Simulation summary

1. TiCo2Ge (space group Fm-3m), on the lattice of TiCo2Si: DFT (PBEsol) lowest optical phonon at the zone centre (negative if imaginary) 230.4 cm⁻¹
2. AgIrSi₂Zn₄ (space group #187): hybrid DFT (HSE06) computed band gap 0.0 eV
3. Mg₂NbPd₃ (space group #123), biaxially strained by +1% in the (100) plane: vdW-DF density of states within about 0.2 eV of the Fermi level 0.447 states/eV per atom, energy relative to the unstrained cell 2.153 meV/atom, mean in-plane stress, positive in tension 1.935 GPa
4. CsMg₂P₂Rb (space group #99): DFT (PBEsol) elastic constant C13 13.67 GPa, elastic constant C33 26.37 GPa, elastic constant C44 12.84 GPa, Poisson's ratio (Hill average) 0.201, longitudinal speed of sound in a polycrystal 3.795 km/s, transverse speed of sound in a polycrystal 2.322 km/s
5. In₂PtRh (space group #123): r²SCAN+rVV10+SOC density of states within about 0.2 eV of the Fermi level 0.345 states/eV per atom
6. Ge₂Mo₆P (space group #189), in the V₆Ge₂P lattice: optB86b-vdW density of states within about 0.2 eV of the Fermi level 0.639 states/eV per atom
7. half-Heusler GeNiZr: DD-RSH-CAM computed smallest direct gap 0.957 eV
8. K₃NbSe₄ (space group #217): DFT (PBEsol) density 3.491 g/cm³, mean distance to the nearest neighbour 2.723 Å, lattice constant a 7.940 Å, mean distance from the K site to its 4 nearest neighbours 3.244 Å
9. In₃Ru (space group #136), ε_[110] = +2.4%, uniaxial: MACE-MPA-0 (machine-learned potential) volume 23 Å³ per atom
10. Cu2ZnI4 (space group I-42m): r²SCAN+D3(BJ)-ATM volume 31 Å³ per atom
11. AlGaInN₃ (space group #156), biaxially strained by -2% in the (11-20) plane: BLYP computed smallest direct gap 0.989 eV
12. C₂Ge₂Pb₃Sn (space group #25), biaxially strained by -0.8% in the (001) plane: DFT (r2SCAN) volume 24 Å³ per atom
13. RhTeY (space group #216): PET-MAD-S 1.6 (machine-learned potential) bulk modulus 104 GPa
14. CsH₂NaPd (space group #107), biaxially strained by -1.5% in the (001) plane: HSE12s computed band gap 0.7 eV
15. Co₃Ge (space group #221): DFT (PBEsol) net moment 0.4 μB per atom
16. Ag3AuSe2 (space group R32), -1% uniaxial strain along [11-20]: PET-MAD-S 1.6 (machine-learned potential) (remark: without LO-TO splitting) top optical phonon 201 cm⁻¹